Computed values

At the RPBE level, Zr/W(100) (single adatom) (remark: the same calculation in r2SCAN+rVV10 missed its lab check on barriers) shows an Ea for hopping along the fast-diffusion direction of 1.184 eV and a second-lowest directional hopping barrier for surface diffusion of 1.291 eV.

At the RPBE level, an isolated Cu adatom on Ni(111) under 1.5% biaxial tensile strain (remark: not checked against measurements) shows an Ea for hopping along the fast-diffusion direction of 0.069 eV.

According to HSE06//r2SCAN+rVV10, an isolated O atom adsorbed on the bare (10-10) facet of wurtzite ZnO (remark: the same calculation in r2SCAN+rVV10 missed its lab check on barriers; assumes that the spin changes freely along the path) has an Ea for hopping along the fast-diffusion direction of 0.775 eV and a second-lowest directional hopping barrier for surface diffusion of 1.110 eV.

According to rev-vdW-DF2, a single gallium atom on the ruthenium (0001) surface covered by a full monolayer of hydrogen at fcc hollow sites (remark: the same calculation in r2SCAN+rVV10 missed its lab check on barriers) has an Ea for hopping along the fast-diffusion direction of 0.068 eV.

According to HSE06//r2SCAN+rVV10, a single Ag_ad on Si(111) with all top-layer Si atoms singly Cl-terminated (remark: the same calculation in r2SCAN+rVV10 missed its lab check on barriers; the program warned about an electronic state) has an Ea for hopping along the fast-diffusion direction of 0.145 eV.

At the r2SCAN+rVV10 level, P/Zr(0001) (single adatom) (remark: this method missed its lab check on barriers; the slab's magnetism may be an artefact) shows an Ea for hopping along the fast-diffusion direction of 0.175 eV.

According to r2SCAN+rVV10, a single Mn adatom on Ag(111) under 3% of biaxial tension (remark: not checked against measurements) has an Ea for hopping along the fast-diffusion direction of 0.044 eV.

According to rev-vdW-DF2, a single Mo adatom on monolayer h-BN under 3% of biaxial tension (remark: the same calculation in r2SCAN+rVV10 missed its lab check on barriers; a barrier under about 0.01 eV isn't resolved) has an Ea for hopping along the fast-diffusion direction of 0.005 eV.

At the DFT-PBEsol level, a single Na adatom on Pd(100) (remark: the same calculation in r2SCAN+rVV10 missed its lab check on barriers) shows an Ea for hopping along the fast-diffusion direction of 0.147 eV.

At the RPBE level, Mn/Ti(0001) (single adatom) (remark: the same calculation in r2SCAN+rVV10 missed its lab check on barriers; functionals disagree on its spin) shows an Ea for hopping along the fast-diffusion direction of 0.021 eV.

According to rev-vdW-DF2, an isolated P adatom on single-layer WSe2 (remark: the same calculation in r2SCAN+rVV10 missed its lab check on barriers; the search for paths was incomplete; a saddle lies slightly off the traced path; assumes that the spin changes freely along the path) has an Ea for hopping along the fast-diffusion direction of 0.287 eV.

At the RPBE level, a single Co adatom on two layers of pseudomorphic Cu on Rh(111) (remark: not checked against measurements; the added element's arrangement is assumed) shows an Ea for hopping along the fast-diffusion direction of 0.034 eV and an E_exch, barrier for swapping with a top-layer atom of 0.717 eV.